Ge2NbO6 in Cmcm was studied in r2SCAN meta-GGA, where its D_calc equals 6.08 g/cm^3, its energy relative to the most stable decomposition products equals 62 meV atom⁻¹ and its crystal binding energy relative to isolated atoms equals 5.59 eV/atom.

In2CrTe6 in P1 was studied in r2SCAN+rVV10, where its D_calc equals 6.06 g/cm^3, its energy relative to the most stable decomposition products equals 46 meV atom⁻¹ and its crystal binding energy relative to isolated atoms equals 2.99 eV/atom.